When Nb3 O6 Y1 (space group P-62m, hexagonal) is calculated with r²SCAN, the net spin moment is 0.00 μB/atom.
When C1 Mn2 Ti4 (space group Fd-3m, cubic) is calculated with r²SCAN, the net spin moment is 0.34 μB/atom.